Task: estimate the HSE06 on r²SCAN geometries result for an O atom (bonded to 2 Ga and 1 Zn; 3.84 Å from the defect) at interstitial H (charge -1; as a hydroxyl; nearest metals Ga at 2.3 Å, Zn at 2.4 Å, Zn at 2.6 Å, Zn at 2.7 Å and Zn at 3.0 Å) in amorphous Ga-Zn-O with Ga:Zn = 1:2 (remark: such values missed their lab check; a learned potential made the glass; metals trap two of the electrons, and in HSE06 such forms are almost never as stable as charge +1; includes a lasting rearrangement of the glass).
Answer: quadrupole coupling C_Q of ¹⁷O 4.95 MHz

Q: What does r2SCAN give for Ru on In's site in InAl3P4 (space group P-43m) (an ordered alloy)?
A: The distance from the Ru atom to its nearest neighbour, P (charge -2) is 2.35 Å and the displacement of the Ru atom from the lattice site (charge -2) is 0.00 Å.